Calculated properties

monoclinic MgHgZnS3 (C2, #5) was studied in evGW0@r2SCAN, where its theoretical max. energy gap near E_F equals 2.320 eV and its theoretical energy gap between occupied and unoccupied states equals 2.320 eV.
Within DFT-r2SCAN, the (110) surface plane of monoclinic Tl2RuCl2Br4 (C2/m, #12) (d_slab = 17.0 Å) is found to have a highest spin moment of any atom of 1.418 μB.
The (110) surface of MgScNiCu (F-43m) (6.6 Å film) was studied in HSEsol, where its workfunction equals 3.65 eV.
Within DFT-HSE06, monoclinic ordered In0.625Ga0.375P (Cm, #8) is found to have a theoretical max. energy gap near E_F of 1.449 eV and a theoretical energy gap between occupied and unoccupied states of 1.449 eV.
Within rVV10, a Sb-on-Se substitution (SbSe) (next to 2 Ta and 1 Zr) in triclinic Zr2TaSe6 (P-1, #2) (1 out of 24) is found to have a ΔE_sub of 1.79 eV.
Mg substituting for Si in SiO2 (P6322) (25% Mg) was studied in DFT (LDA), where its theoretical max. energy gap near E_F equals 4.806 eV and its theoretical energy gap between occupied and unoccupied states equals 0.000 eV. Experiment gives undoped SiO2 (phase not stated) a band gap of 9.0 eV (indirect).
tetragonal SrPbZnReO6 (I-4, #82) was studied in WC, where its theoretical bandgap energy equals 0.00 eV.
rhombohedral LiTbSe2 (R-3m, #166) was studied in DFT-PBEsol, where its net magnetic moment μ equals 1.50 μB/atom.
A Hf-on-Zr substitution (HfZr) in monoclinic ZrAl3 (C2/m, #12) (1 out of 8) was studied in DFT-r2SCAN, where its ΔE_sub equals 0.38 eV.
Within DFT-PBEsol, Sc2Zn3Ge (Fmmm) is found to have a theoretical bandgap energy of 0.00 eV.
The (010) surface plane of monoclinic Sc2Te3 (C2/m, #12) (d_slab = 6.1 Å) was studied in DFT-HSE06, where its theoretical direct gap E_g,dir equals 1.418 eV.
Within DFT (LDA), a neutral Sn vacancy (site 4 of 4) in Au3Cu5Sn8 (P-3m1) (48-atom cell) is found to have a mean density of states in a window of roughly ±0.4 eV centred on E_F of 0.355 states/eV per atom.
monoclinic EuCu2Al (C2/m, #12) was studied in DFT-PBEsol, where its mean density of states in a window of roughly ±0.4 eV centred on E_F equals 1.838 states/eV per atom, its spin polarization around the Fermi energy equals 74.61 % and its highest spin moment of any atom equals 6.703 μB.
Within DFT-PBEsol, a (010) thin film of Y6N5F (film thickness ~10 Å, {110}-oriented with respect to the parent cubic axes) is found to have a mean density of states in a window of roughly ±0.2 eV centred on E_F of 0.267 states/eV per atom.
A (10-10) thin film of Rb2O (about 14 Å thick, with sodium in place of the outermost rubidium) was studied in DFT-HSE06, where its E_vac − E_CBM equals 2.30 eV.
A neutral Ga vacancy in Hf6RuGa2 (P-62m) (27-atom cell) was studied in DFT-HSE06, where its mean density of states in a window of roughly ±0.4 eV centred on E_F equals 0.754 states/eV per atom.